Calculated properties

Task: estimate the r²SCAN result for the Sr-Ga-Sn compound Sr6Ga2Sn (Immm).
Answer: resistivity times mean free path along worst axis 120 ×10⁻¹⁶ Ω m²

Task: estimate the r²SCAN result for the 193Ir Mössbauer effect in Ba-Ir-Ga compound Ba3Ir2Ga3 (Cmcm).
Answer: quadrupole splitting (Ir) -1.88 mm/s, field gradient Vzz (Ir) -11.6 ×10²¹ V/m² and field gradient's asymmetry (Ir) 0.53

Task: estimate the r2SCAN with spin–orbit coupling result for LiBa2Si3 (Fddd) (remark: The undoped crystal's own electrons and holes change the coefficient by 10 μV/K or more up to 10¹⁹ per cm³ at 300 K, up to 10²⁰ at 600 K and up to 10²¹ at 900 K, and the second set's often at heavier doping and lower temperature too. Those values, of which some even have their sign reversed, hang on the gap, and on giving electrons and holes the same relaxation time. r2SCAN usually makes a gap too narrow. HSE06 gives these bands a gap of 0.34 eV).
Answer: undoped Seebeck coefficient with scattering by density of states (900 K) -38 μV/K

Task: estimate the r2SCAN with spin–orbit coupling result for Sc2FeAuC (P4/mmm).
Answer: magnetic anisotropy constant -2.04 MJ/m³ and magnetic anisotropy energy -0.99 meV per magnetic atom

Task: estimate the r²SCAN result for BaB12H12 (P31c) (at a temperature of 300 K).
Answer: lattice thermal conductivity 1.5 W/(m K), isotopically pure lattice thermal conductivity 1.5 W/(m K), lattice thermal conductivity in 100 nm grains 1.2 W/(m K) and lattice thermal diffusivity 1.1 mm²/s

Task: estimate the r2SCAN with hybrid band edges result for a-Sc0.9Si0.1O1.55 on a 3C-SiC substrate (remark: a learned potential made the glass; this method failed its lab check).
Answer: hole barrier 1.056 eV

Task: estimate the HSE06 result for Mo 3d5/2 core-level photoemission in alpha-MoSi2 (I4/mmm).
Answer: binding energy from the Fermi level 226.47 eV

Q: What does r²SCAN give for sodium silver mercury fluoride (Na2AgHgF8) (P-1)?
A: The field gradient's asymmetry (Ag) is 0.19.

Task: estimate the r2SCAN with spin–orbit coupling result for the Cr-Mn-Fe compound CrMn5Fe2 (I4/mmm).
Answer: orbital moments (spins along c, Cr) -0.018 μB, orbital moments (spins along c, Fe) 0.032 μB, orbital moments (spins along a, Cr) -0.017 μB and orbital moments (spins along a, Fe) 0.048 μB

Q: What does r2SCAN with spin–orbit coupling give for aluminum chromium oxide (AlCrO3) (R-3)?
A: The magnetic anisotropy constant is 0.079 MJ/m³ and the magnetic anisotropy energy is 0.023 meV per magnetic atom.

Q: What does r²SCAN give for AlB2-type TaB2?
A: The lowest plasmon is 22.72 eV.

Task: estimate the r²SCAN result for the 197Au Mössbauer spectrum of MgPtCuAu (Pmmm).
Answer: quadrupole splitting (Au) 2.40 mm/s, field gradient Vzz (Au) 21.9 ×10²¹ V/m² and field gradient's asymmetry (Au) 0.45